First-principles data

crystal	symmetry	system	method	remark	result
AlAsO4(100) surface	Cmmm	6.0 Å slab	HSE	-	ionization potential 9.06 eV
Ti3B3N	Cmcm	-	PET-MAD-S 1.6 (machine-learned potential)	-	lowest optical phonon at the zone centre (negative if imaginary) 137.7 cm⁻¹
potassium sodium aluminum phosphide K2NaAlP2	Ibam	Cs atom occupying a K lattice site, 1 of 8 replaced	DFT-LDA	-	calculated widest gap near the Fermi level 1.303 eV; calculated gap between filled and empty levels 1.303 eV
strontium platinum gallium germanide SrPt2GaGe	P4/nmm	-	GGA-PBEsol	-	density of states within about 0.4 eV of the Fermi level 0.554 states/eV per atom
NbNi3 intermetallic	R-3m	-	PET-OMat-S (machine-learned potential)	-	shear modulus (Hill average) 67.85 GPa; Young's modulus (Hill average) 183.9 GPa; elastic constant C11 319.8 GPa; elastic constant C12 174.1 GPa; elastic constant C13 149.8 GPa; elastic constant C33 317.8 GPa
Ca2B2SiO7	P-421m	(100) surface, 3.5 Å film	r²SCAN	-	ionization potential 6.20 eV
Nb2CN	P3m1	W atom occupying a Nb lattice site (site 3 of 4), with 25% tungsten	r²SCAN-L	-	density of states within about 0.4 eV of the Fermi level 0.412 states/eV per atom
CoTeI	C2/m	sheet, 1 layer	HSEsol	-	calculated band gap 1.41 eV
InFeB2O6	R-3	Mg substituting for In, 1 in 7	r²SCAN+rVV10	not the ground state	net spin moment of the cell 34 μB; largest spin moment on one atom 4.104 μB
orthorhombic SiSe2	Ibam	Cd substituting for Si, 1 in 12	GGA-PBEsol	doubtful: it includes the strain energy of another functional's geometry	substitution energy 2.14 eV
CoNiCu2 intermetallic	P-6m2	(11-20) slab, 3.7 Å slab	HISS	-	density of states within about 0.2 eV of the Fermi level 0.216 states/eV per atom; spin polarisation near the Fermi level -11.82 %
Li2MnF5	C2/c	neutral Mn vacancy, 32-atom cell, from the pure elements	HSE	doubtful: it includes the strain energy of another functional's geometry	formation energy 9.62 eV
LaRh3Ga2 intermetallic	P6/mmm	-	GGA-PBEsol	-	density of states within about 0.4 eV of the Fermi level 0.508 states/eV per atom
AlGa6P6As	R3m	Hg atom occupying a Ga lattice site (site 3 of 6), 1 of 18 replaced	HSE	doubtful: it includes the strain energy of another functional's geometry	substitution energy 2.23 eV
Al6Cd4O12Te	I-43m	Si atom occupying an Al lattice site, 1 of 12 replaced	N12-SX	-	calculated widest gap near the Fermi level 3.473 eV; largest spin moment on one atom 0.039 μB
BeCu2SnS4	C2	-	r²SCAN	-	hole mass (harmonic mean over directions) 0.603 m_e; median energy of the optical transitions 5.005 eV